{"compound": "DyNi3Al9", "space_group": "R32", "method": "r2SCAN", "plasma frequency [eV]": 3.37, "rms electron group velocity at E_F [×10⁵ m/s]": 6.50, "bulk resistivity × electron mean free path [×10⁻¹⁶ Ω m²]": 28.9, "lowest Drude plasma frequency [eV]": 3.16, "maximum Drude plasma frequency [eV]": 3.47, "ρλ along the most favorable axis [×10⁻¹⁶ Ω m²]": 27.3}